crystal  space group  method  remark  result
Mn2Ni9Sn  P4/mmm  r2SCAN  -  C11 260 GPa; C12 147 GPa; C13 148 GPa; C33 253 GPa; C44 126 GPa; C66 130 GPa
Zn3(BO3)(PO4)  Cm  r2SCAN  -  effective electron mass at 22° to the a direction 0.44 m0; electron mass 22° off the ab-plane normal 0.44 m0; effective electron mass in the b direction 0.47 m0
F5GeTl  C2/c  r2SCAN  -  6s orbital population per Tl atom (occupied states) 1.9; band center ε_6s − E_VBM of occupied Tl states -1.19 eV; 6p orbital population per Tl atom (occupied states) 0.4; band center ε_6p − E_VBM of occupied Tl states -3.32 eV; 4s orbital population per Ge atom (occupied states) 0.5; band center ε_4s − E_VBM of occupied Ge states -8.09 eV
Mn2O4Ra  P21/m  r²SCAN+U  -  hole effective mass along b 0.46 m0; effective mass of holes in the a direction 2.1 m0
NbNi4Ru  F-43m  r2SCAN  -  reflectance at 450 nm 62 %; reflectance at 550 nm 61 %; reflectance at 633 nm 62 %; reflectance at 650 nm 63 %
Y3Cu3Ga8  Immm  r2SCAN  -  4p orbital population per Ga atom (occupied states) 2.3; DOS-weighted average of E − EF over occupied Ga 4p states -3.72 eV
CdK2O6P2  C2/m  r2SCAN  -  computed smallest direct gap 4.59 eV
ScTiNi2H6  Amm2  r2SCAN  -  reflectance at 450 nm 45 %; reflectance at 550 nm 42 %; reflectance at 633 nm 40 %; reflectance at 650 nm 41 %
AuMoTi2  P4/mmm  r2SCAN  metallic, and in good metals electrons carry most of the heat  electronic heat conductivity λe at 300 K by the Wiedemann–Franz–Lorenz law 25 W/mK; B/G ratio 3.67; longitudinal sound velocity 4.82 km s⁻¹; S-wave velocity VS 2.16 km s⁻¹; average elastic wave velocity vm 2.43 km s⁻¹; Debye characteristic temperature 286 K; κph,min 0.79 W/mK
F7Fr3Hg2  I4/mmm  r2SCAN  -  effective mass of electrons in the (001) plane 0.44 m0; electron mass parallel to the c-axis 0.58 m0
Ir2MgZr  P4/mmm  r2SCAN  -  interband part of Im ε(ω) at a photon energy of 3 eV 13; interband part of Im ε(ω) at a photon energy of 5 eV 13
MoPd4Pt3  Pmmn  r2SCAN  -  ΔHf -0.17 eV/atom